{"compound": "cadmoselite (cadmium selenide)", "system": "+1% biaxial strain in the (10-10) plane", "method": "r²SCAN", "strain energy per atom [meV per atom]": 1.027, "mean biaxial stress (tension positive) [GPa]": 0.694}
{"compound": "ordered In₀.₂Al₀.₈P₀.₆As₀.₄", "space_group": "#160", "method": "GGA-PBEsol", "remark": "without LO-TO splitting", "highest Γ-point phonon frequency [cm^-1]": 454}
{"compound": "Sn₅Ge₄Si₃", "space_group": "#156", "method": "PET-OMat-S (machine-learned potential)", "remark": "without LO-TO splitting", "highest Γ-point phonon frequency [cm^-1]": 350}
{"compound": "VRh3", "space_group": "Pm-3m", "system": "-1.2% uniaxial strain along [001]", "method": "HSE", "N(E) within ~0.2 eV of EF [states/eV per atom]": 0.382, "average vF [10⁵ m/s]": 6.543, "strain energy per atom [meV per atom]": 2.029, "σ_uniaxial (tensile > 0) [GPa]": -4.151}
{"compound": "Ni₂AgCuIn₂", "space_group": "#156", "system": "-1% biaxial strain in the (11-20) plane", "method": "AM05", "N(E) within ~0.2 eV of EF [states/eV per atom]": 0.475}
{"compound": "Ag₂CdZrS₄", "space_group": "#121", "method": "B1WC", "calculated band gap [eV]": 2.28}
{"compound": "RhAsSe", "space_group": "#31", "method": "GGA-PBEsol", "average volume per atom [Å³ per atom]": 17.9}
{"compound": "CaAlSnH", "space_group": "P3m1", "method": "PET-OMat-S+D3(BJ) (machine-learned potential)", "lowest optical phonon frequency at Γ (imaginary shown as negative) [cm^-1]": 136.3}
{"compound": "In₄Al₂NSb₅", "space_group": "#6", "method": "HSE", "N(E) within ~0.4 eV of EF [states/eV per atom]": 0.105}
{"compound": "Zr₂PtNiGe₂", "space_group": "#160", "method": "LDA", "ΔHf [eV per atom]": -0.94}
{"compound": "CaNiAu", "space_group": "#74", "method": "PET-OMat-S (machine-learned potential)", "average volume per atom [Å³ per atom]": 18.4}
{"compound": "BaSrNb4O12", "space_group": "P2/m", "method": "GGA-PBEsol", "ΔHf [eV per atom]": -2.92}